Simulation summary

DFT (r2SCAN) gives monoclinic Ba₃LaAl₂O₈ (P2/c, #13) a maximum spin moment within an atomic sphere of 0.40 Bohr magnetons.

r2SCAN+rVV10 gives orthorhombic La₂BiCuSe₅ (Cmc2₁, #36) a shear modulus μ of 31.9 GPa, an E-modulus of 83.2 GPa, a Poisson ratio of 0.30, a density ρ of 6.93 g/cm³, a hydrostatic bulk modulus of 70.2 GPa and a universal anisotropic index of 0.57.

r2SCAN+rVV10 gives tetragonal Cs₃Pb₂Cl₇ (I4/mmm, #139) a formation energy of -1.90 eV/atom.

r2SCAN+rVV10 gives C6H4Cl2O2S (P21/c) a 3p orbital population per S atom (occupied states) of 3.8, an occupied S 3p band center relative to the valence band maximum of -4.04 eV, a 3p orbital population per Cl atom (occupied states) of 5.0 and an occupied Cl 3p band center relative to the valence band maximum of -4.11 eV.